With r2SCANh, we obtain for B1 Ga1 S4 Zn1 (P222) a net magnetic moment of 0.00 μB per atom.
Calculations on double perovskite NaLa2IrO6 with DFT-PBE yield a net magnetic moment of 0.20 μB per atom.
Calculations on F6 Hf1 Tl2 (P-3m1) with r2SCAN+rVV10 yield a net magnetic moment of 0.00 μB per atom.
With r2SCAN+rVV10, we obtain for Bi1 Cd1 Cl1 S2 (Pnma) a net magnetic moment of 0.00 μB per atom.